monoclinic HfO₂, F at an interstitial site neighboring H at an interstitial site (Fᵢ–Hᵢ), charge +1, spin 1/2, about C1 symmetry, nucleus: Hf with 7 O at 2.05 to 2.32 Å and 1 F at 2.22 Å, 2.21 Å from the atom with the most spin
functional: PBEsol on HSE06 geometries
remark: the isotropic part lacks core polarization
isotropic hyperfine coupling constant of ¹⁷⁷Hf: -7.09 MHz
axial part (A∥ − A_iso)/2 of the ¹⁷⁷Hf hyperfine tensor: 0.93 MHz

HfZrO₄ (space group #7), Fe-for-Hf substitution (Fe_{Hf}), polar orthorhombic phase, Hf and Zr in alternate (001) planes, charge -1, spin 5/2, about C1 symmetry, nucleus: Hf with 7 O at 2.03 to 2.30 Å, 3.71 Å from the atom with the most spin
functional: HSE06
remark: hardly checked against measurements for such a metal; the isotropic part lacks core polarization
isotropic hyperfine coupling constant of ¹⁷⁷Hf: 1.43 MHz
axial part (A∥ − A_iso)/2 of the ¹⁷⁷Hf hyperfine tensor: 0.21 MHz